{"compound": "Ta2PdAl3", "space_group": "P63/mmc", "system": "(10-10) surface, 8.9 Å film", "method": "r2SCAN+SOC", "work function [eV]": 4.18}
{"compound": "barium strontium magnesium silicide Ba4Sr3MgSi4", "space_group": "Pm", "method": "GGA-PBEsol", "bulk modulus [GPa]": 31}
{"compound": "LaRh2CoGa4 intermetallic", "space_group": "R-3m", "system": "(11-20) face, 4.2 Å film", "method": "HSE", "remark": "doubtful: it includes the strain energy of another functional's geometry", "surface energy [J/m²]": 1.39}
{"compound": "Rh2In5 intermetallic", "space_group": "C2/m", "system": "(1 1 0) face, 11.1 Å film", "method": "HSE", "calculated band gap [eV]": 0.00}
{"compound": "vanadium phosphide VP4", "space_group": "C2/c", "system": "(0 0 1) face, 10.8 Å film", "method": "r²SCAN", "work function [eV]": 5.08}
{"compound": "yttrium scandium indium nitride Y2Sc2In3N7", "space_group": "C2/m", "system": "neutral vacancy on the Y sublattice (VY), 42-atom cell", "method": "r²SCAN", "remark": "doubtful: the moment doesn't fit the electron count, so bands are partly filled on this k-mesh", "calculated widest gap near the Fermi level [eV]": 1.327, "calculated gap between filled and empty levels [eV]": 0.000}
{"compound": "Y3Pt2AuZn3 intermetallic", "space_group": "P-62m", "method": "HSE", "remark": "doubtful: it includes the strain energy of another functional's geometry", "formation energy [eV per atom]": -0.96}
{"compound": "lanthanum nickel copper oxide La2NiCuO6", "space_group": "R-3", "method": "PET-OMat-S (machine-learned potential)", "shear modulus (Hill average) [GPa]": 55.84, "Young's modulus (Hill average) [GPa]": 148.3, "elastic constant C11 [GPa]": 220.9, "elastic constant C12 [GPa]": 113.1, "elastic constant C13 [GPa]": 96.61, "elastic constant C33 [GPa]": 241.6}
{"compound": "rock salt CaO", "system": "Cd dopant on a Ca site (CdCa), 1 in 16", "method": "HSEsol", "calculated widest gap near the Fermi level [eV]": 5.182, "calculated gap between filled and empty levels [eV]": 5.182, "experimental value": "undoped CaO (NaCl type, Fm-3m): band gap 7.0 eV (approximate value)"}
{"compound": "lithium calcium bromide Li2CaBr4", "space_group": "C2/m", "system": "(1 1 0) face, 12.1 Å film", "method": "HSE", "calculated band gap [eV]": 5.64}
{"compound": "Pb8S5Se3", "space_group": "Pmm2", "system": "neutral Se self-interstitial (Se_{i}), 32-atom cell", "method": "ωB97X", "calculated widest gap near the Fermi level [eV]": 4.858, "calculated gap between filled and empty levels [eV]": 4.858}
{"compound": "Mg3IrCu intermetallic", "space_group": "Cmcm", "method": "GGA-PBEsol", "density of states within about 0.2 eV of the Fermi level [states/eV per atom]": 0.410, "shear modulus (Hill average) [GPa]": 27.60, "Young's modulus (Hill average) [GPa]": 73.21, "Poisson's ratio (Hill average)": 0.326, "longitudinal speed of sound in a polycrystal [km/s]": 3.979, "transverse speed of sound in a polycrystal [km/s]": 2.020}